formula	space group	method	remark	bulk modulus B [GPa]
Sb₃GaSe₄Te₂	Cm	r2SCAN+D3(BJ)	-	28
ordered Hg₀.₂₅Cd₀.₇₅S₀.₅Te₀.₅	P3m1	SG4	-	48
WTi4	C2/m	HSE06	-	144
YNi₂GeAs	I4mm	HSE06	-	131
MgK2ZnH2F4	I4/mmm	B3LYP	-	34
LiScAuAl	F4̄3m	LDA	-	108
ordered RhCd₀.₅Zn₁.₅	Cmmm	SevenNet-l3i5 (machine-learned potential)	doubtful: it relaxed to a cell whose proportions differ from the given one's by over 8%	129
AgCuCdSnSe₃S	P1	PBEsol	-	60
Al2B2P3Sb	R3m	PBEsol	-	99
Cu₂CdSiSSe₃	Cm	PET-OMat-S (machine-learned potential)	-	63
Rb₂CuAgZn₂Se₄	C2/m	PBEsol	-	22
Sc₂MgO₄	R3m	rigid-ion Morse (force field)	-	162